tetragonal MoFeRhNi in I-4m2
functional: SOGGA11
N(E) within ~0.4 eV of EF: 0.944 states/eV per atom
spin polarization near the Fermi level: -19.84 %
maximum local spin moment: 2.175 μ_B

MnFe15 in Pm-3m
functional: PBEsol
N(E) within ~0.4 eV of EF: 0.989 states/eV per atom
spin polarization near the Fermi level: 38.12 %
maximum local spin moment: 2.334 μ_B

trigonal YPtNi in P31m
functional: HSE06
N(E) within ~0.4 eV of EF: 0.384 states/eV per atom

cubic FeMoO4 in F-43m, N_{O} defect, 1 in every 16 substituted
functional: r2SCAN
N(E) within ~0.4 eV of EF: 0.311 states/eV per atom
spin polarization near the Fermi level: -100 %
net spin magnetization integrated over the cell: 17 μ_B
maximum local spin moment: 3.546 μ_B

trigonal WTiMo2S8 in P3m1, neutral W_{Mo} defect (site 2 of 2), supercell of 36 atoms
functional: HSE06+D3(BJ)
N(E) within ~0.4 eV of EF: 0.095 states/eV per atom

orthorhombic Y2Cu3Si in Pmm2, Al_{Si} defect, 1 in every 4 substituted
functional: GAM
remark: doubtful: it relaxed to a cell whose proportions differ from the given one's by over 8%
N(E) within ~0.4 eV of EF: 0.607 states/eV per atom

orthorhombic Sc3Se in Pnma
functional: rev-vdW-DF2
N(E) within ~0.4 eV of EF: 1.091 states/eV per atom

tetragonal Ca2Zn4InGa3 in P-4m2, neutral V_{Zn} defect (site 3 of 3), supercell of 30 atoms
functional: SG4
N(E) within ~0.4 eV of EF: 0.372 states/eV per atom

cubic AuAg3In8 in Pm-3m
functional: HISS
N(E) within ~0.4 eV of EF: 0.302 states/eV per atom

triclinic GaAl2N2As in P1
functional: r²SCAN+SOC
N(E) within ~0.4 eV of EF: 0.052 states/eV per atom

tetragonal Ru6RhAl7 in P4/mmm, Mn_{Ru} defect (site 3 of 3), 16.7% Mn doping
functional: optB88-vdW
N(E) within ~0.4 eV of EF: 0.675 states/eV per atom
spin polarization near the Fermi level: -11.74 %
net spin magnetization integrated over the cell: 2.091 μ_B
maximum local spin moment: 2.113 μ_B

A15 Mo3Ge, Nb_{Ge} defect, 12.5% Nb doping
functional: r²SCAN+D3(BJ)
N(E) within ~0.4 eV of EF: 0.527 states/eV per atom

tetragonal Mg4IrZn in I4/m, Ag_{Ir} defect, 1 in every 10 substituted
functional: HSE06
N(E) within ~0.4 eV of EF: 0.359 states/eV per atom

monoclinic HfTa5W6 in C2/m, neutral O_{i} defect, supercell of 24 atoms
functional: r2SCAN
N(E) within ~0.4 eV of EF: 0.666 states/eV per atom

δ′-NbN in P63/mmc, B substituting for N, 1 in 18
functional: vdW-DF3-opt1
N(E) within ~0.4 eV of EF: 0.269 states/eV per atom

tetragonal YbFe4Ge2 in P42/mnm
functional: HSE03
N(E) within ~0.4 eV of EF: 0.605 states/eV per atom
spin polarization near the Fermi level: -35.58 %
maximum local spin moment: 2.835 μ_B

monoclinic Ag3SbTe4 in C2/m, neutral V_{Te} defect (next to 5 Ag and 1 Sb), supercell of 24 atoms
functional: PBEsol
N(E) within ~0.4 eV of EF: 0.432 states/eV per atom

hexagonal HfRh3Ge2 in P63/mmc, Ta_{Hf} defect, 1 in every 6 substituted
functional: r²SCAN+SOC
N(E) within ~0.4 eV of EF: 0.323 states/eV per atom

tetragonal Sr2Ir2GaGe in P4mm
functional: OFR2
N(E) within ~0.4 eV of EF: 0.489 states/eV per atom

trigonal Ga2Al6N7P in P3m1, neutral V_{N} defect (site 6 of 7), supercell of 48 atoms
functional: r2SCAN
N(E) within ~0.4 eV of EF: 0.102 states/eV per atom

monoclinic Zr2NiGe2 in C2/m
functional: vdW-DF-C09
N(E) within ~0.4 eV of EF: 0.528 states/eV per atom

tetragonal Cu6NbWTe8 in P-4m2, neutral Te_{Cu} defect (site 2 of 3), supercell of 32 atoms
functional: PBEsol
N(E) within ~0.4 eV of EF: 0.387 states/eV per atom

La2Pd4Al3Si in P-4m2
functional: r2SCAN
N(E) within ~0.4 eV of EF: 0.591 states/eV per atom

TiHf5NbC7 in Cm, neutral C vacancy (site 5 of 7), 42-atom cell
functional: HSE03
N(E) within ~0.4 eV of EF: 0.175 states/eV per atom

FeRhCo2 in I-4m2
functional: PBEsol
N(E) within ~0.4 eV of EF: 1.455 states/eV per atom
spin polarization near the Fermi level: -6.77 %
maximum local spin moment: 2.510 μ_B

Co6Pt2Ni in C2/m
functional: vdW-DF2
N(E) within ~0.4 eV of EF: 1.218 states/eV per atom
spin polarization near the Fermi level: -45.66 %
maximum local spin moment: 1.633 μ_B

tetragonal La5AgSn2 in I4/mmm
functional: HISS
N(E) within ~0.4 eV of EF: 0.848 states/eV per atom

Cu14AlSn in Amm2
functional: vdW-DF2
N(E) within ~0.4 eV of EF: 0.292 states/eV per atom

rhombohedral La6Ir2PtNi in R3, neutral V_{Ir} defect (next to 6 La and 1 Ni), supercell of 30 atoms
functional: r2SCAN
N(E) within ~0.4 eV of EF: 0.862 states/eV per atom

monoclinic Ga3AlN3As in Pm, Hg_{Ga} defect (site 4 of 6), 1 in every 12 substituted
functional: HSE12s
N(E) within ~0.4 eV of EF: 0.036 states/eV per atom

hexagonal YPd6Sb4 in P-6m2, neutral Xe_{i} defect, supercell of 33 atoms
functional: SCAN+rVV10
N(E) within ~0.4 eV of EF: 0.384 states/eV per atom

rhombohedral Ca4Mg3 in R-3, neutral V_{Ca} defect (next to 2 Ca and 6 Mg), supercell of 28 atoms
functional: LDA
N(E) within ~0.4 eV of EF: 0.893 states/eV per atom